First-principles data

At the r2SCAN molecular dynamics level, the recoil ejection of Br from the surface of (110) surface of aluminum, initially bare, with 4.4 bromine atoms added per square nanometer (kick along the outward normal to the Br atom, which has 1 Br-Al bond to the surface and is outermost, 0.90 nm² cell at 0 K, one trajectory after a recoil of 3.873 eV, the departing fragment being the kicked atoms with any ligands that hung on them, less any that have broken away) shows a kinetic energy of the departing fragment along the surface normal at t = 17.29 fs of 3.23 eV, a kinetic energy of the departing fragment along the surface normal at t = 38.02 fs of 2.27 eV, a kinetic energy of the departing fragment along the surface normal at t = 61.34 fs of 1.41 eV, a kinetic energy of the departing fragment along the surface normal at t = 95.81 fs of 0.48 eV, a kinetic energy of the departing fragment along the surface normal at t = 149.57 fs of 1.20 eV and a kinetic energy of the departing fragment along the surface normal at t = 180.74 fs of 0.66 eV.
At the r2SCAN molecular dynamics level, the recoil ejection of GaCl from the surface of HCl-modified a-InGaZnO4 (7.7 HCl per nm² added to the bare surface) (kick along the outward normal to the group GaCl as a whole with ligands that it shared with its neighbours, which has 3 Ga-O, 1 Ga-Cl and 1 Cl-Zn bonds to the surface and whose Ga lies 4.11 Å below the highest atom, 1.16 nm² cell at 0 K, one trajectory after a recoil of 12.54 eV, the departing fragment being the kicked atoms with any ligands that hung on them, less any that have broken away) (remark: may be off, as the trajectory didn't conserve energy well; a learned potential made the glass) shows a kinetic energy of the departing fragment along the surface normal at t = 11.8 fs of 10.53 eV, a kinetic energy of the departing fragment along the surface normal at t = 23.8 fs of 8.41 eV, a kinetic energy of the departing fragment along the surface normal at t = 37.3 fs of 6.85 eV, a kinetic energy of the departing fragment along the surface normal at t = 50.8 fs of 5.46 eV, a kinetic energy of the departing fragment along the surface normal at t = 68.8 fs of 4.25 eV and a kinetic energy of the departing fragment along the surface normal at t = 87.68 fs of 2.90 eV.
At the r2SCAN molecular dynamics level, the recoil ejection of HfCl(OH2) from the surface of amorphous HfO2 with 6.7 OH per nm², then modified (added HCl: 3.3 per nm²) (kick along the outward normal to the group fragment of 1 Hf, 1 Cl, 1 O and 2 H as a whole, which has 5 Hf-O bonds to the surface and whose Hf lies 2.37 Å below the highest atom, 1.19 nm² cell at 0 K, one trajectory after a recoil of 11.6 eV, the departing fragment being the kicked atoms with any ligands that hung on them, less any that have broken away) (remark: may be off, as the trajectory didn't conserve energy well; a learned potential made the glass) shows a kinetic energy of the departing fragment along the surface normal at t = 283.3 fs of 0.31 eV, a kinetic energy of the departing fragment along the surface normal at t = 380.8 fs of 0.30 eV and a kinetic energy of the departing fragment along the surface normal at t = 430.3 fs of 0.46 eV.
At the r2SCAN molecular dynamics level, the recoil ejection of SiCl2 from the surface of a-SiO2 with OH (reconstructed) + 4.1 HCl nm⁻² (one trajectory at 0 K in a 1.45 nm² cell, SiCl2 recoiling as a unit along the outward normal with 24.4 eV, with 2 Si-O bonds to the surface and Si 2.29 Å under the highest atom, departing fragment: kicked atoms with clinging ligands, less any broken away) (remark: a learned potential made the glass) shows a kinetic energy of the departing fragment along the surface normal at t = 7.84 fs of 21.83 eV, a kinetic energy of the departing fragment along the surface normal at t = 15.82 fs of 17.70 eV, a kinetic energy of the departing fragment along the surface normal at t = 25.54 fs of 13.09 eV, a kinetic energy of the departing fragment along the surface normal at t = 35.95 fs of 9.79 eV, a kinetic energy of the departing fragment along the surface normal at t = 47.95 fs of 8.33 eV and a kinetic energy of the departing fragment along the surface normal at t = 61.45 fs of 5.85 eV.